PBEsol on r2SCAN+rVV10 geometries gives a vacuum-separated HfO2 (110) slab containing 8 cation planes and constructed from the tetragonal structure (space group P42/nmc) (indexing cell: 3.6 × 3.6 × 5.2 Å, in-plane lattice: relaxed, reference area: as cut, surfaces: bare) (remark: not checked against measurements) a magnitude of the vacuum-level step across the film of 0.08 eV.
RPBE//rev-vdW-DF2 predicts that the reaction CH3CH2OH* → CH2CH2OH* + H* on Rh(111) precovered with 3.0 PF3 per nm² (1.01 nm² cell) has an E_a of the reverse step, with the products adsorbed apart as the reference of 0.60 eV and a TS energy shift, covered minus clean surface, gas-referenced of 0.09 eV.
HSE06 predicts that phosphorus-site sulfur paired with phosphorus-site sulfur in zinc-blende GaP [#216] (charge +1, spin 1/2, about C2v symmetry, nucleus: P with 4 Ga at 2.36 Å, 5.97 Å from the atom with the most spin, mean of 4 alike) (remark: this charge is never the stable one; the isotropic part lacks core polarization) has a smallest-magnitude principal value of the ³¹P hyperfine tensor of 36.2 MHz, an intermediate-magnitude principal value of the ³¹P hyperfine tensor of 37.1 MHz and a largest-magnitude principal value of the ³¹P hyperfine tensor of 43.5 MHz.
DD-PBE0 on HSE06 geometries predicts that zinc-site copper paired with zinc-site magnesium in B4 ZnO (charge +1, spin 1, about C1 symmetry, nucleus: Zn with 4 O at 1.95 to 2.04 Å, 3.29 Å from the atom with the most spin) has a ⁶⁷Zn electric quadrupole coupling e²qQ/h of 11.5 MHz and a spin density integrated over the atom's Voronoi cell of 0.004 electrons.